According to r2SCAN, Pt₆Co₅Fe in #71 has an E_form of -0.18 eV/atom.
According to r²SCAN+U, MnSrB₂O₅ in #61 has an E_form of -2.79 eV/atom.
According to r2SCAN, IrRb₂Br₂F₄ in #139 has an E_form of -1.97 eV/atom.
At the r2SCAN level, Ba3Sb2O8 in R-3m shows an E_form of -2.33 eV/atom.
According to r²SCAN+U, Mn₄CaO₈ in #12 has an E_form of -2.17 eV/atom.
According to r²SCAN+rVV10, BiTlRb₂ in #11 has an E_form of -0.39 eV/atom.
At the r2SCAN level, Sc3SnN2 in P63/mmc shows an E_form of -1.68 eV/atom.
According to r2SCAN, Au₆Ca₅Ba in #10 has an E_form of -0.78 eV/atom.